Computed values

Si(100)-2×1 surface saturated with H–Si–Si–OH dimers, all oriented the same way within a row, surface Si atom (bonded to H and 2 Si, and to C of the adsorbate; 1.5 Å below the adsorbate-free surface's top heavy atom) beside reacted hexafluorobutadiene (split into C4F5 (on Si) and F (on Si)), θ = 0.85 nm⁻²
functional: r2SCAN ΔSCF on r2SCAN+rVV10 geometries
remark: its lab check passed, but had no case like this; other products may be lower
core-level Si 2p3/2 binding energy (from the vacuum level of the adsorbate-free surface, calibrated to one measured line): 104.21 eV
core-level Si 2p3/2 binding-energy shift (relative to the substrate's own line): 0.64 eV
initial-state part of the Si 2p3/2 shift (relative to the substrate's own line): 0.22 eV
final-state (screening) part of the Si 2p3/2 shift (relative to the substrate's own line): 0.42 eV

Si0.5Ge0.5(100)-(2×1), with one H on each dimer atom, surface Si atom (bonded to Si and 2 Ge, and to O of the adsorbate; 2.6 Å below the adsorbate-free surface's top heavy atom) beside reacted MoO2Cl2 (split into Cl2HMoO (with H from the slab, on Ge) and O (on Si)), coverage 0.82 per nm²
functional: r2SCAN ΔSCF on r2SCAN+rVV10 geometries
remark: its lab check passed, but had no case like this; one random arrangement of the alloy; other products may be lower
core-level Si 2p3/2 binding energy (from the vacuum level of the adsorbate-free surface, calibrated to one measured line): 104.78 eV
core-level Si 2p3/2 binding-energy shift (relative to the substrate's own line): 0.82 eV
initial-state part of the Si 2p3/2 shift (relative to the substrate's own line): 0.52 eV
final-state (screening) part of the Si 2p3/2 shift (relative to the substrate's own line): 0.30 eV

amorphous SiO2 with 4.1 Si-CH3 per nm², surface Si atom (bonded to 4 O; 2.2 Å below the adsorbate-free surface's top heavy atom) beside reacted Cl2 (split into CH3Cl (with CH3 from the slab, with no bond to the surface) and Cl (on Si)), coverage 0.69 per nm²
functional: HSE06 ΔSCF on r2SCAN+rVV10 geometries
remark: its lab check passed, but had no case like this; one small patch, and a learned potential made the glass; other products may be lower
core-level Si 2p3/2 binding energy (from the vacuum level of the adsorbate-free surface, calibrated to one measured line): 108.11 eV
core-level Si 2p3/2 binding-energy shift (relative to the substrate's own line): 0.01 eV

clean α-Al2O3(0001) slab, Si atom (bonded to 3 Cl and Si; one of 2 alike) of intact adsorbed Si2Cl6, θ = 0.73 nm⁻²
functional: r2SCAN ΔSCF on r2SCAN+rVV10 geometries
remark: its lab check passed, but had no case like this; at best metastable, as a reacted form is lower
core-level Si 2p3/2 binding energy (from the vacuum level of the adsorbate-free surface, calibrated to one measured line): 109.18 eV

clean CoSi2(111) surface with Si–Co–Si trilayer termination, surface Si atom (bonded to Co and Si, and to 2 O of the adsorbate; 0.4 Å above the adsorbate-free surface's top heavy atom) beside reacted O3 (split into 2 × O (on Si) and O (on Co and Si)), θ = 0.91 nm⁻²
functional: r2SCAN ΔSCF on r2SCAN+rVV10 geometries
remark: its lab check passed, but had no case like this; other products may be lower
core-level Si 2p3/2 binding energy (from the Fermi level, calibrated to one measured line): 100.46 eV
core-level Si 2p3/2 binding-energy shift (relative to the substrate's own line): 1.07 eV
initial-state part of the Si 2p3/2 shift (relative to the substrate's own line): 0.83 eV
final-state (screening) part of the Si 2p3/2 shift (relative to the substrate's own line): 0.24 eV

NiSi(010) (clean surface, Pnma indexing, b = shortest axis), surface Si atom (bonded to 4 Ni and Si, and to Si of the adsorbate; 0.1 Å above the adsorbate-free surface's top heavy atom) beside reacted SiH4 (split into SiH3 (on Ni and Si) and H (on Si)), θ = 0.89 nm⁻²
functional: PBEsol ΔSCF on r2SCAN+rVV10 geometries
remark: its lab check passed, but had no case like this; the thin slab distorts; the surface is metastable, as it has a lower form; other products may be lower
core-level Si 2p3/2 binding energy (from the Fermi level, calibrated to one measured line): 99.46 eV
core-level Si 2p3/2 binding-energy shift (relative to the substrate's own line): -0.30 eV

β-Si3N4(0001) with 6.0 NH2 and 6.0 NH per nm², Si atom (in Cl2HSi; bonded to H and 2 Cl, and to N of the surface) of the adsorbed product of the step N-H* + SiHCl3 → N-SiHCl2* + HCl, coverage 0.67 per nm²
functional: r2SCAN ΔSCF on r2SCAN+rVV10 geometries
remark: its lab check passed, but had no case like this; the product may have lower forms
core-level Si 2p3/2 binding energy (from the vacuum level of the adsorbate-free surface, calibrated to one measured line): 106.66 eV
core-level Si 2p3/2 binding-energy shift (relative to the substrate's own line): 1.99 eV
initial-state part of the Si 2p3/2 shift (relative to the substrate's own line): 1.60 eV
final-state (screening) part of the Si 2p3/2 shift (relative to the substrate's own line): 0.39 eV

bare C54-TiSi2(001), surface Si atom (bonded to H, 2 Si and 4 Ti; level with the adsorbate-free surface's top heavy atom) beside reacted PH3 (split into PH2 (on Si and Ti) and H (on Si and Ti)), coverage 0.64 per nm²
functional: r2SCAN ΔSCF on r2SCAN+rVV10 geometries
remark: its lab check passed, but had no case like this; the thin slab distorts; the surface is metastable, as it has a lower form; other products may be lower
core-level Si 2p3/2 binding energy (from the Fermi level, calibrated to one measured line): 99.45 eV
core-level Si 2p3/2 binding-energy shift (relative to the substrate's own line): 0.48 eV
initial-state part of the Si 2p3/2 shift (relative to the substrate's own line): 0.54 eV
final-state (screening) part of the Si 2p3/2 shift (relative to the substrate's own line): -0.06 eV